We ran HSE06+D3(BJ) on a sheet of AsP (space group R-3m) (2L) and found that its electron affinity is 4.29 eV.